MgZrPdCu (F-43m), (1 1 0) surface plane, 9.1-Å-thick slab / r2SCAN+SOC (remark: doubtful: it includes the strain energy of another functional's geometry) / surface energy: 1.48 J m⁻²
SrVO3 (P21/m), (0 1 0) surface plane, 7.9-Å-thick slab / r2SCAN+D3(BJ)-ATM / net spin moment: 0.20 μB/atom